{"formula": "amorphous In-Ga mixed oxide with a molar In-to-Ga ratio of 1:1", "case": "O atom (bonded to 2 In and 1 Ga; 2.78 Å from the defect) at an O vacancy (charge 0; the missing O was bonded to 3 In and 1 Ga; nearest metals Ga at 1.6 Å, In at 2.1 Å, In at 2.3 Å, In at 2.6 Å and In at 3.2 Å)", "xc": "r2SCAN", "remark": "not checked against measurements; a learned potential made the glass; with the core hole its sign may differ", "initial-state O 1s binding-energy shift (relative to its element's mean in the defect-free film) [eV]": -0.22, "initial-state O 1s binding-energy shift (relative to the same atom without the defect) [eV]": 0.12}
{"formula": "amorphous In-Zn mixed oxide with a molar In-to-Zn ratio of 5:1", "case": "O atom (bonded to 4 In; 3.16 Å from the defect) at an O vacancy holding one H (charge -1; as H on metal; the missing O was bonded to 3 In; nearest metals In at 1.7 Å, In at 2.0 Å, In at 2.3 Å, In at 2.9 Å and Zn at 3.4 Å)", "xc": "r2SCAN", "remark": "not checked against measurements; a learned potential made the glass; the structure isn't a minimum in HSE06; it may ionize in a larger cell; metals trap two of the electrons, and in HSE06 such forms are almost never as stable as charge +1; without the cell's charged background, about 0.2 eV higher per unit of positive charge; with the core hole its sign may differ", "initial-state O 1s binding-energy shift (relative to its element's mean in the defect-free film) [eV]": -0.49, "initial-state O 1s binding-energy shift (relative to the same atom without the defect) [eV]": -0.41}
{"formula": "amorphous In-Zn oxide (In:Zn = 2:1)", "case": "O atom (bonded to 2 In and 1 Zn; 3.05 Å from the defect) at interstitial H (charge -1; as a hydroxyl; nearest metals Zn at 2.4 Å, In at 2.5 Å, Zn at 2.8 Å, Zn at 2.8 Å and Zn at 2.9 Å)", "xc": "r2SCAN", "remark": "not checked against measurements; a learned potential made the glass; it may ionize in a larger cell; metals trap two of the electrons, and in HSE06 such forms are almost never as stable as charge +1; includes a lasting rearrangement of the glass; without the cell's charged background, about 0.2 eV higher per unit of positive charge; with the core hole its sign may differ", "initial-state O 1s binding-energy shift (relative to its element's mean in the defect-free film) [eV]": -0.33, "initial-state O 1s binding-energy shift (relative to the same atom without the defect) [eV]": -0.04}
{"formula": "amorphous Ga-Zn oxide (Ga:Zn = 2:1)", "case": "O atom (bonded to 3 Ga; 2.77 Å from the defect) at an O vacancy holding one H (charge -1; as H on metal; the missing O was bonded to 3 Ga; nearest metals Ga at 1.5 Å, Ga at 1.7 Å, Ga at 2.1 Å, Zn at 3.6 Å and Ga at 3.6 Å)", "xc": "r2SCAN", "remark": "not checked against measurements; a learned potential made the glass; metals trap two of the electrons; without the cell's charged background, about 0.2 eV higher per unit of positive charge; with the core hole its sign may differ", "initial-state O 1s binding-energy shift (relative to its element's mean in the defect-free film) [eV]": 0.31, "initial-state O 1s binding-energy shift (relative to the same atom without the defect) [eV]": -0.23}
{"formula": "amorphous In-Ga oxide (In:Ga = 3:1)", "case": "O atom (bonded to 4 In; 3.84 Å from the defect) at interstitial H (charge +1; as a hydroxyl; nearest metals In at 2.6 Å, In at 2.6 Å, In at 2.6 Å, In at 2.8 Å and In at 3.2 Å)", "xc": "r2SCAN", "remark": "not checked against measurements; a learned potential made the glass; includes a lasting rearrangement of the glass; without the cell's charged background, about 0.2 eV higher per unit of positive charge; with the core hole its sign may differ", "initial-state O 1s binding-energy shift (relative to its element's mean in the defect-free film) [eV]": -0.23, "initial-state O 1s binding-energy shift (relative to the same atom without the defect) [eV]": -0.23}
{"formula": "amorphous Ga-Zn oxide (Ga:Zn = 1:2)", "case": "O atom (bonded to 1 Ga and 3 Zn; to 1 Ga and 2 Zn without the defect; 2.78 Å from the defect) at interstitial H (charge -1; as H on metal; nearest metals Ga at 1.7 Å, Zn at 1.7 Å, Ga at 2.6 Å, Zn at 2.9 Å and Zn at 3.3 Å)", "xc": "r2SCAN", "remark": "not checked against measurements; a learned potential made the glass; usually not the lowest form at this charge; without the cell's charged background, about 0.2 eV higher per unit of positive charge; with the core hole its sign may differ", "initial-state O 1s binding-energy shift (relative to its element's mean in the defect-free film) [eV]": -0.35, "initial-state O 1s binding-energy shift (relative to the same atom without the defect) [eV]": 0.15}
{"formula": "amorphous Ga-Zn mixed oxide with a molar Ga-to-Zn ratio of 1:1", "case": "O atom (of a hydroxyl; neighbours Ga at 1.93 Å (which has 5 O), Zn at 1.98 Å (4 O), Zn at 2.31 Å (5 O); H at 0.972 Å; 0.97 Å from the defect) at interstitial H (charge -1; as a hydroxyl; nearest metals Zn at 2.4 Å, Ga at 2.4 Å, Zn at 2.4 Å, Zn at 2.6 Å and Ga at 3.2 Å)", "xc": "r2SCAN", "remark": "not checked against measurements; a learned potential made the glass; metals trap two of the electrons; includes a lasting rearrangement of the glass; without the cell's charged background, about 0.2 eV higher per unit of positive charge; with the core hole its sign may differ", "initial-state O 1s binding-energy shift (relative to its element's mean in the defect-free film) [eV]": 0.92, "initial-state O 1s binding-energy shift (relative to the same atom without the defect) [eV]": 0.45}
{"formula": "amorphous In-Ga mixed oxide with a molar In-to-Ga ratio of 2:1", "case": "O atom (bonded to 1 In and 2 Ga; 2.88 Å from the defect) at an O vacancy (charge +2; the missing O was bonded to 2 In and 1 Ga; nearest metals Ga at 2.0 Å, In at 2.3 Å, In at 2.5 Å, Ga at 2.7 Å and In at 3.0 Å)", "xc": "r2SCAN", "remark": "not checked against measurements; a learned potential made the glass; without the cell's charged background, about 0.2 eV higher per unit of positive charge; with the core hole its sign may differ", "initial-state O 1s binding-energy shift (relative to its element's mean in the defect-free film) [eV]": 0.04, "initial-state O 1s binding-energy shift (relative to the same atom without the defect) [eV]": -0.04}
{"formula": "amorphous In-Zn mixed oxide with a molar In-to-Zn ratio of 1:5", "case": "O atom (bonded to 1 In and 3 Zn; 3.32 Å from the defect) at an O vacancy holding two H (charge +2; as one H on metal and a hydroxyl; the missing O was bonded to 4 Zn; nearest metals Zn at 1.7 Å, Zn at 2.0 Å, Zn at 2.2 Å, Zn at 2.6 Å and In at 3.1 Å)", "xc": "r2SCAN", "remark": "not checked against measurements; a learned potential made the glass; includes a lasting rearrangement of the glass; without the cell's charged background, about 0.2 eV higher per unit of positive charge; with the core hole its sign may differ", "initial-state O 1s binding-energy shift (relative to its element's mean in the defect-free film) [eV]": 0.52, "initial-state O 1s binding-energy shift (relative to the same atom without the defect) [eV]": -0.10}
{"formula": "a-InGaZnO4 (cooling rate 3 K/ps)", "case": "O atom (bonded to 1 In, 1 Ga and 2 Zn; 3.68 Å from the defect) at an O vacancy holding one H (charge -1; as H on metal; the missing O was bonded to 1 In, 1 Ga and 2 Zn; nearest metals Zn at 1.3 Å, Ga at 1.9 Å, Zn at 1.9 Å, In at 2.6 Å and Ga at 3.2 Å)", "xc": "r2SCAN", "remark": "not checked against measurements; a learned potential made the glass; it may ionize in a larger cell; metals trap two of the electrons, and in HSE06 such forms are almost never as stable as charge +1; without the cell's charged background, about 0.2 eV higher per unit of positive charge; with the core hole its sign may differ", "initial-state O 1s binding-energy shift (relative to its element's mean in the defect-free film) [eV]": 0.19, "initial-state O 1s binding-energy shift (relative to the same atom without the defect) [eV]": -0.20}
{"formula": "amorphous In-Ga-Zn-O (In:Ga:Zn = 1:4:1)", "case": "O atom (bonded to 1 In and 2 Ga; 3.37 Å from the defect) at an O vacancy (charge +2; the missing O was bonded to 3 Ga; nearest metals Ga at 1.6 Å, Ga at 2.3 Å, Ga at 3.0 Å, Ga at 3.2 Å and Ga at 3.3 Å)", "xc": "r2SCAN", "remark": "not checked against measurements; a learned potential made the glass; includes a lasting rearrangement of the glass; without the cell's charged background, about 0.2 eV higher per unit of positive charge; with the core hole its sign may differ", "initial-state O 1s binding-energy shift (relative to its element's mean in the defect-free film) [eV]": -0.23, "initial-state O 1s binding-energy shift (relative to the same atom without the defect) [eV]": -0.10}
{"formula": "amorphous In-Ga-Zn oxide (In:Ga:Zn = 2:3:1)", "case": "O atom (bonded to 2 In and 1 Zn; 3.06 Å from the defect) at an O vacancy holding one H (charge +1; as H on metal; the missing O was bonded to 3 In; nearest metals In at 2.0 Å, In at 2.1 Å, In at 2.4 Å, Ga at 3.1 Å and Zn at 3.3 Å)", "xc": "r2SCAN", "remark": "not checked against measurements; a learned potential made the glass; without the cell's charged background, about 0.2 eV higher per unit of positive charge; with the core hole its sign may differ", "initial-state O 1s binding-energy shift (relative to its element's mean in the defect-free film) [eV]": -0.23, "initial-state O 1s binding-energy shift (relative to the same atom without the defect) [eV]": 0.19}
{"formula": "amorphous In-Ga-Zn-O (In:Ga:Zn = 3:2:1)", "case": "O atom (bonded to 1 In, 1 Ga and 1 Zn; 2.92 Å from the defect) at an O vacancy holding one H (charge -1; as H on metal; the missing O was bonded to 2 In and 2 Ga; nearest metals Ga at 1.7 Å, Ga at 1.9 Å, In at 2.9 Å, In at 3.4 Å and In at 3.4 Å)", "xc": "r2SCAN", "remark": "not checked against measurements; a learned potential made the glass; it may ionize in a larger cell; metals trap two of the electrons, and in HSE06 such forms are almost never as stable as charge +1; includes a lasting rearrangement of the glass; without the cell's charged background, about 0.2 eV higher per unit of positive charge; with the core hole its sign may differ", "initial-state O 1s binding-energy shift (relative to its element's mean in the defect-free film) [eV]": -0.04, "initial-state O 1s binding-energy shift (relative to the same atom without the defect) [eV]": 0.17}
{"formula": "amorphous In-Ga-Zn oxide (In:Ga:Zn = 1:1:2)", "case": "O atom (bonded to 1 In, 1 Ga and 2 Zn; to 1 Ga and 2 Zn without the defect; 1.99 Å from the defect) at an O vacancy (charge +2; the missing O was bonded to 2 In and 2 Zn; nearest metals Zn at 1.8 Å, In at 2.3 Å, In at 2.3 Å, Zn at 2.8 Å and Ga at 3.3 Å)", "xc": "r2SCAN", "remark": "not checked against measurements; a learned potential made the glass; without the cell's charged background, about 0.2 eV higher per unit of positive charge; with the core hole its sign may differ", "initial-state O 1s binding-energy shift (relative to its element's mean in the defect-free film) [eV]": 0.06, "initial-state O 1s binding-energy shift (relative to the same atom without the defect) [eV]": 0.64}
{"formula": "amorphous In-Ga-Zn-O (In:Ga:Zn = 1:3:6)", "case": "O atom (bonded to 2 Ga and 1 Zn; 3.33 Å from the defect) at interstitial H (charge +1; as a hydroxyl; nearest metals Zn at 2.5 Å, Ga at 2.7 Å, In at 2.8 Å, Zn at 3.0 Å and Zn at 3.1 Å)", "xc": "r2SCAN", "remark": "not checked against measurements; a learned potential made the glass; without the cell's charged background, about 0.2 eV higher per unit of positive charge; with the core hole its sign may differ", "initial-state O 1s binding-energy shift (relative to its element's mean in the defect-free film) [eV]": -0.17, "initial-state O 1s binding-energy shift (relative to the same atom without the defect) [eV]": 0.01}
{"formula": "a-In2O3", "case": "O atom (bonded to 3 In; 2.82 Å from the defect) at an O vacancy (charge 0; the missing O was bonded to 4 In; nearest metals In at 1.9 Å, In at 2.0 Å, In at 2.4 Å, In at 2.5 Å and In at 3.6 Å)", "xc": "r2SCAN", "remark": "not checked against measurements; a learned potential made the glass; it may ionize in a larger cell; with the core hole its sign may differ", "initial-state O 1s binding-energy shift (relative to its element's mean in the defect-free film) [eV]": -0.14, "initial-state O 1s binding-energy shift (relative to the same atom without the defect) [eV]": 0.29}